DFT results

With DFT (r2SCAN), we obtain for the (010) surface of InGaN2 in Cm (5.1 Å film) an ionization energy of 5.52 eV.

With DFT (r2SCAN), we obtain for a (0001) slab of beta-Si3N4 (5.8 Å thick film) (remark: doubtful: it includes the strain energy of another functional's geometry) a surface energy of 2.92 J/m2. In experiments on Si3N4 (phase not stated), the mean surface energy is 1.8 J/m² (clean powder).

With DFT (PBEsol), we obtain for AuSe in C2/m a density of states within about 0.2 eV of the Fermi level of 0.177 states/eV per atom and a mean Fermi velocity of 5.264 10⁵ m/s.

Calculations on a 2D form of ordered GeTe0.5Se0.5 with vdW-DF-cx (remark: doubtful: it includes the strain energy of another functional's geometry) yield an energy of formation of 0.00 eV/atom.

Calculations on a (0 1 0) slab of InAl2P3 in Imm2 (17.8 Å thick film) with PBE+D3(BJ) (remark: doubtful: it includes the strain energy of another functional's geometry) yield a surface energy of 1.16 J/m2.

With LAK, we obtain for B1 InN a calculated band gap of 0.87 eV. Experimentally, InN (phase not stated) has a band gap of 0.7 eV (typical value).

Calculations on SiO2 in Pna21 with DFT (PBE) yield a lattice constant a of 5.134 Å, a lattice constant b of 7.114 Å and a lattice constant c of 5.084 Å.

With DFT (PBE), we obtain for Ga6AsP4N in P1 an energy of formation of -0.33 eV/atom.